GaAs (space group F-43m), Ni on Ga's site at the Ga core of the perfect 60° dislocation, Burgers vector 1/2⟨110⟩, line along ⟨110⟩, glide plane (111), core structure: glide set, with a 5/7 ring and a single period, one defect per 16.0 Å of line
functional: r²SCAN
Ni nearest-neighbour distance at the dislocation core (q = -1): 2.34 Å
q_Löwdin(Ni) at the dislocation core, defect charge q = -1: 0.79 e
Hirshfeld magnetic moment of Ni at the dislocation core in charge state -1: 1.20 μ_B
distance of the lowest-energy site from the dislocation core centre, charge state -1: 3.3 Å
excess Voronoi volume, in the undecorated dislocation core, of the lowest-energy site for defect charge -1: -1.1 %

amorphous Zr2Al2O7 with one added Ni atom, charge state -1, averaged over the lowest-energy site in each cell
functional: r²SCAN
remark: this method missed its lab check; a learned potential made the glass; charge or spin leaves the guest in some cells
nearest-neighbor distance of Ni: 1.98 Å